Simulation summary

With transition-state theory on rev-vdW-DF2//r2SCAN+rVV10, we obtain for the reaction SiH3CH3(g) → SiH2CH3* + H* (dissociative adsorption; SiH2CH3 goes to the Ga atom and H to the Ge atom) at the two atoms of one dimer (bare Ge and bare Ga) on clean Ge(001)-2×1 (2.56 nm² cell) (remark: r2SCAN+rVV10 missed its lab check on barriers; one fragment hasn't reached its own site) a log rate (base 10, s⁻¹ per free site) with the gas at 1 Torr as the initial state, at 300 °C of -2.0, a log rate (base 10, s⁻¹ per free site) with the gas at 1 Torr as the initial state, at 400 °C of -1.4, a log rate (base 10, s⁻¹ per free site) with the gas at 1 Torr as the initial state, at 500 °C of -1.0, a log10 of the surface reaction rate constant in s⁻¹, starting from the adsorbed state, at 300 °C of 5.6, a log10 of the surface reaction rate constant in s⁻¹, starting from the adsorbed state, at 400 °C of 6.6 and a log10 of the surface reaction rate constant in s⁻¹, starting from the adsorbed state, at 500 °C of 7.3.
With transition-state theory on r2SCAN+rVV10, we obtain for the etch step (*O)3Si(OSi(CH3)3) + HCl(g) → (*O)2SiCl(OSi(CH3)3) + *OH (HCl breaking the Si-O back bond) on amorphous SiO2 with 2.1 OSiMe3 and 2.1 OH per nm² (at the Si that starts bonded to O at 1.59, O at 1.61, O at 1.65 and O at 1.65 Å, whose 1.65 Å bond breaks, 1.45 nm² cell) (remark: this method missed its lab check on barriers; one patch of a glass that a learned potential made; one site of one small amorphous model) a log10 of the rate of passage through the TS in s⁻¹ per free site from the gas-phase reactant at 1 Torr and 25 °C of -18.8, a log10 of the rate of passage through the TS in s⁻¹ per free site from the gas-phase reactant at 1 Torr and 250 °C of -9.7, a log10 of the rate of passage through the TS in s⁻¹ per free site from the gas-phase reactant at 1 Torr and 600 °C of -4.7, a log10 k (k in s⁻¹, reaction from the adsorbed state, 25 °C) of -14.7, a log10 k (k in s⁻¹, reaction from the adsorbed state, 250 °C) of -3.2 and a log10 k (k in s⁻¹, reaction from the adsorbed state, 600 °C) of 2.9.
With transition-state theory on HSE06-D3(BJ)//r2SCAN+rVV10 with a ωB97M-V cluster correction, we obtain for the reaction SiF4(g) → SiF3* + F* (dissociative adsorption) at two bonded surface atoms (bare Si and bare Si) on otherwise H-covered Si(110) (1.25 nm² cell) (remark: r2SCAN+rVV10 missed its lab check on barriers) a lg(r/s⁻¹) per vacant site for reaction from the gas phase at 400 °C and 1 Torr of -0.1, a lg(r/s⁻¹) per vacant site for reaction from the gas phase at 600 °C and 1 Torr of 0.5, a lg(r/s⁻¹) per vacant site for reaction from the gas phase at 800 °C and 1 Torr of 0.8, a lg(r/s⁻¹) per vacant site for reaction from the gas phase at 1000 °C and 1 Torr of 1.1, a base-10 logarithm of the forward reaction rate constant (s⁻¹) from the adsorbed complex at 400 °C of 8.0 and a base-10 logarithm of the forward reaction rate constant (s⁻¹) from the adsorbed complex at 600 °C of 8.8.
With transition-state theory on HSE06-D3(BJ)//r2SCAN+rVV10, we obtain for the reaction N-AlMe2* + H → N-AlMe(CH2)* + H2 (hydrogen abstraction by a radical; following N-H* + AlMe3 → N-AlMe2* + CH4; the grafted Al is bonded to one N and one NH2 of the surface) on AlN(10-10) with every surface Al capped by one NH2 and every surface N by one H (slab area 0.93 nm² per cell) (remark: not checked against measurements) a lg(r/s⁻¹) per vacant site for reaction from the gas phase at 100 °C and 1 Torr of 3.3, a lg(r/s⁻¹) per vacant site for reaction from the gas phase at 200 °C and 1 Torr of 3.7, a lg(r/s⁻¹) per vacant site for reaction from the gas phase at 300 °C and 1 Torr of 4.0 and a lg(r/s⁻¹) per vacant site for reaction from the gas phase at 400 °C and 1 Torr of 4.1.
With transition-state theory on RPBE//r2SCAN+rVV10, we obtain for the reaction PH3(g) + H* → PH2* + H2(g) (exchange with a surface group; the two bonds swap partners) at a surface Ge atom next to Si on Si(001)-(2×1)-H surface (periodic surface cell, 2.36 nm²) (remark: not checked against measurements) a log rate (base 10, s⁻¹ per free site) with the gas at 1 Torr as the initial state, at 400 °C of -13.5, a log rate (base 10, s⁻¹ per free site) with the gas at 1 Torr as the initial state, at 600 °C of -9.6, a log rate (base 10, s⁻¹ per free site) with the gas at 1 Torr as the initial state, at 800 °C of -7.1 and a log rate (base 10, s⁻¹ per free site) with the gas at 1 Torr as the initial state, at 1000 °C of -5.4.
Calculations on the reaction SiHCl(g) + H* → SiH2Cl* (insertion in a surface bond) at a surface Si atom on 4H-SiC (11-20) surface with all dangling bonds capped by H (periodic surface cell, 1.07 nm²) with transition-state theory on HSE06-D3(BJ)//r2SCAN+rVV10 (remark: not checked against measurements) yield a log rate (base 10, s⁻¹ per free site) with the gas at 1 Torr as the initial state, at 1100 °C of 3.6, a log rate (base 10, s⁻¹ per free site) with the gas at 1 Torr as the initial state, at 1350 °C of 3.4, a log rate (base 10, s⁻¹ per free site) with the gas at 1 Torr as the initial state, at 1600 °C of 3.2, a log10 of the surface reaction rate constant in s⁻¹, starting from the adsorbed state, at 1100 °C of 11.1, a log10 of the surface reaction rate constant in s⁻¹, starting from the adsorbed state, at 1350 °C of 11.3 and a log10 of the surface reaction rate constant in s⁻¹, starting from the adsorbed state, at 1600 °C of 11.4.
Calculations on the reaction Si3H8(g) + H* → SiH3* + Si2H6(g) (exchange with a surface group; the two bonds swap partners) at a surface Ge atom on H-covered Ge(111) (1.25 nm² cell) with transition-state theory on HSE06-D3(BJ)//r2SCAN+rVV10 (remark: not checked against measurements) yield a log rate (base 10, s⁻¹ per free site) with the gas at 1 Torr as the initial state, at 300 °C of -12.9, a log rate (base 10, s⁻¹ per free site) with the gas at 1 Torr as the initial state, at 400 °C of -10.7, a log rate (base 10, s⁻¹ per free site) with the gas at 1 Torr as the initial state, at 500 °C of -9.1, a log10 of the surface reaction rate constant in s⁻¹, starting from the adsorbed state, at 300 °C of -5.5, a log10 of the surface reaction rate constant in s⁻¹, starting from the adsorbed state, at 400 °C of -2.8 and a log10 of the surface reaction rate constant in s⁻¹, starting from the adsorbed state, at 500 °C of -0.8.
Calculations on the reaction GaCH3(g) + H* → GaH(CH3)* (insertion in a surface bond) at a surface P atom on H-covered InP(001)-2×2 (a single H on every dimer, surface cell of 1.39 nm²) with transition-state theory on rev-vdW-DF2//r2SCAN+rVV10 (remark: not checked against measurements) yield a log rate (base 10, s⁻¹ per free site) with the gas at 1 Torr as the initial state, at 400 °C of 4.1, a log rate (base 10, s⁻¹ per free site) with the gas at 1 Torr as the initial state, at 550 °C of 3.8, a log rate (base 10, s⁻¹ per free site) with the gas at 1 Torr as the initial state, at 700 °C of 3.6, a log10 of the surface reaction rate constant in s⁻¹, starting from the adsorbed state, at 400 °C of 10.2, a log10 of the surface reaction rate constant in s⁻¹, starting from the adsorbed state, at 550 °C of 10.6 and a log10 of the surface reaction rate constant in s⁻¹, starting from the adsorbed state, at 700 °C of 10.9.
With transition-state theory on rev-vdW-DF2//r2SCAN+rVV10, we obtain for the etch step CHF3(g) → CF2 (near the surface, with no covalent bond to it) + F (on 1 Al) + H (on 1 O) (CHF3 breaking its C-F bond) on bare α-Al2O3(0001) (1.37 nm² cell) (remark: not checked against measurements) a lg(r/s⁻¹) per free surface site at 250 °C, starting from the gas at a pressure of 1 Torr of 3.5, a lg(r/s⁻¹) per free surface site at 600 °C, starting from the gas at a pressure of 1 Torr of 3.0, a log10 of the surface reaction rate constant in s⁻¹ at 25 °C, from the adsorbed state of 5.6, a log10 of the surface reaction rate constant in s⁻¹ at 250 °C, from the adsorbed state of 8.6 and a log10 of the surface reaction rate constant in s⁻¹ at 600 °C, from the adsorbed state of 10.3.
Calculations on the reaction N-H* + InMe3 → N-InMe2* + CH4 (first ligand exchange) on NH2/NH-terminated β-Si3N4(0001) (6.0 NH2 nm⁻², 6.0 NH nm⁻²) (periodic surface cell, 1.50 nm²) with transition-state theory on rev-vdW-DF2//r2SCAN+rVV10 (remark: r2SCAN+rVV10 missed its lab check on barriers) yield a log rate (base 10, s⁻¹ per free site) with the gas at 1 Torr as the initial state, at 100 °C of -5.1, a log rate (base 10, s⁻¹ per free site) with the gas at 1 Torr as the initial state, at 200 °C of -4.1, a log rate (base 10, s⁻¹ per free site) with the gas at 1 Torr as the initial state, at 300 °C of -3.5, a log rate (base 10, s⁻¹ per free site) with the gas at 1 Torr as the initial state, at 400 °C of -3.0, a log10 of the surface reaction rate constant in s⁻¹, starting from the adsorbed state, at 100 °C of -2.5 and a log10 of the surface reaction rate constant in s⁻¹, starting from the adsorbed state, at 200 °C of 0.8.
Calculations on the ligand transfer F* + SiBr4 → Br* + SiFBr3, which hands Br to a top La atom (originally bonded to 9 F) on LaF3(0001) (1.33 nm² cell) with transition-state theory on r2SCAN+rVV10 (remark: this method missed its lab check on barriers) yield a lg(r/s⁻¹) per free surface site at 150 °C, starting from the gas at a pressure of 1 Torr of 3.8, a lg(r/s⁻¹) per free surface site at 250 °C, starting from the gas at a pressure of 1 Torr of 3.2, a lg(r/s⁻¹) per free surface site at 350 °C, starting from the gas at a pressure of 1 Torr of 2.9, a log10 of the surface reaction rate constant in s⁻¹ at 150 °C, from the adsorbed state of 8.6, a log10 of the surface reaction rate constant in s⁻¹ at 250 °C, from the adsorbed state of 9.3 and a log10 of the surface reaction rate constant in s⁻¹ at 350 °C, from the adsorbed state of 9.8.
Calculations on the ligand transfer F* + SiCl4 → Cl* + SiFCl3, which hands Cl to a top Zr atom (originally bonded to 5 F and 3 O) on fluorine-terminated m-ZrO2(-111) with a F surface density of 18.0 nm⁻² (1.33 nm^2 surface supercell) with transition-state theory on HSE06-D3(BJ)//r2SCAN+rVV10 (remark: r2SCAN+rVV10 missed its lab check on barriers; a higher saddle may lie on the way; the starting site has a lower form; the surface is metastable, as it has a lower form) yield a lg(r/s⁻¹) per free surface site at 150 °C, starting from the gas at a pressure of 1 Torr of -5.0, a lg(r/s⁻¹) per free surface site at 250 °C, starting from the gas at a pressure of 1 Torr of -3.9, a lg(r/s⁻¹) per free surface site at 350 °C, starting from the gas at a pressure of 1 Torr of -3.2, a log10 of the surface reaction rate constant in s⁻¹ at 150 °C, from the adsorbed state of -0.4, a log10 of the surface reaction rate constant in s⁻¹ at 250 °C, from the adsorbed state of 1.8 and a log10 of the surface reaction rate constant in s⁻¹ at 350 °C, from the adsorbed state of 3.3.